Computed values

At the r2SCAN-D4//ωB97X-D3(BJ) level, Sb(OH) → Sb + OH (gas phase) (remark: not checked against measurements) shows a bond dissociation energy at 0 K of 3.04 eV.